rev-vdW-DF2 gives Br<sub>3</sub>Hf in P6<sub>3</sub>/mcm (remark: has imaginary modes; open d shells are described poorly without a U) a nearest Br–Hf separation of 2.679 Å and a minimum Hf-Hf distance of 3.052 Å.